{"compound": "zinc-blende ZnS", "space_group": "F-43m", "system": "-1.6% uniaxial strain along [111]", "method": "HSE06", "computed energy band gap [eV]": 3.43, "measured": "unstrained ZnS (cubic, F-43m): band gap 3.8 eV (single crystal)"}